K₃AuI₂ (I4/mmm) by HISS+SOC → computed direct band gap 3.601 eV, hole conductivity effective mass (directional harmonic mean) 4.196 m₀, Voigt–Reuss–Hill shear modulus 5.83 GPa, isotropic Young's modulus in the Voigt–Reuss–Hill (VRH) scheme 14.89 GPa, elastic stiffness coefficient c11 18.59 GPa, elastic stiffness coefficient c12 11.73 GPa
1T-PtTe₂, +1% uniaxial strain along [11-20], other dimensions held by r2SCAN meta-GGA (remark: without LO-TO splitting) → highest phonon wavenumber at q = 0 (without LO–TO splitting) 167 cm⁻¹
Lu2AsBi (R-3m), -1.2% biaxial strain in the (0001) plane by HISS (remark: without LO-TO splitting) → highest phonon wavenumber at q = 0 (without LO–TO splitting) 174 cm⁻¹
PdP₂ (C2/c), -0.8% uniaxial strain along [001] by B3PW91 → computed band gap 1.40 eV [observed: unstrained PdP2 (C2/c): band gap = 0.65 eV]
Dy2ScInO (P4/mmm) by r2SCAN meta-GGA → spin polarization near E_F -66.50 %, maximum atom-resolved spin moment 4.502 μ_B
CuSnS₃ (R3̄), -0.75% uniaxial strain along [0001] by r2SCAN+D3(BJ) → computed band gap 0.00 eV
ordered Rb₀.₅K₀.₅ZnSb (P3̄m1) by r2SCAN meta-GGA → hole conductivity effective mass (directional harmonic mean) 0.123 m₀
hexagonal close-packed Ti, +2.4% biaxial strain in the (10-10) plane, other dimensions held by EAM (force field) (remark: without LO-TO splitting) → highest phonon wavenumber at q = 0 (without LO–TO splitting) 284 cm⁻¹